First-principles data

HfZrAu₂ (space group No. 99), neutral hafnium vacancy, under hafnium-rich conditions by r2SCAN (remark: ends as Au on Hf's site, 3.3 Å from a vacancy of Au) → change in total magnetic moment 0.0 μ_B
Ag₂Ta₄O₁₁ (space group No. 167), neutral tantalum vacancy, Wyckoff position 6b (0, 0, 0), in the Ta-rich limit by r2SCAN (remark: ends as Ag on Ta's site beside a vacancy of Ag) → change in total magnetic moment 1 μ_B
chalcopyrite copper aluminum diselenide (space group No. 122), neutral aluminum vacancy, under aluminum-rich conditions by r2SCAN (remark: ends as Cu on Al's site beside a vacancy of Cu) → change in total magnetic moment 1.1 μ_B
TaPt2 (space group Cmcm), neutral Ta vacancy, Ta-rich by r2SCAN (remark: ends as Pt on Ta's site beside a vacancy of Pt) → change in total magnetic moment 0.0 μ_B
β-nickel monoaluminide, neutral aluminum vacancy, under aluminum-rich conditions by r2SCAN (remark: ends as Ni on Al's site beside a vacancy of Ni) → change in total magnetic moment 0.0 μ_B
In₈As₇P (space group No. 216), neutral indium vacancy, 16e (0.13, 0.13, 0.13), In-rich environment by r²SCAN+rVV10 (remark: ends as As on In's site beside a vacancy of As) → change in total magnetic moment 0.8 μ_B
Ru3Al2B2 (space group Cmmm), neutral Al vacancy, Al-rich by r2SCAN (remark: ends as B on Al's site, 3.9 Å from a vacancy of B) → change in total magnetic moment 0.0 μ_B
Sc₄Ru₇Ge₆ (space group No. 229), neutral scandium vacancy, under scandium-rich conditions by r2SCAN (remark: ends as Ru on Sc's site, 5.0 Å from a vacancy of Ru) → change in total magnetic moment 0.0 μ_B
Zr5GeSb3 (space group P63/mcm), neutral Sb vacancy, Sb-rich by r2SCAN (remark: ends as Ge on Sb's site beside a vacancy of Ge) → change in total magnetic moment 0.0 μ_B
HfRhPdAu (space group Pmmm), neutral Au vacancy, Au-rich by r2SCAN (remark: ends as Pd on Au's site beside a vacancy of Pd) → change in total magnetic moment 0.0 μ_B
β-Mn-type Mo₃Al₂C, neutral molybdenum vacancy, under molybdenum-rich conditions by r2SCAN (remark: ends as Al on Mo's site, 4.8 Å from a vacancy of Al) → change in total magnetic moment 0.0 μ_B
stannite-type Cu₂CdGeTe₄, neutral germanium vacancy, under germanium-rich conditions by r²SCAN+rVV10 (remark: ends as Cu on Ge's site, 4.3 Å from a vacancy of Cu) → change in total magnetic moment 0.0 μ_B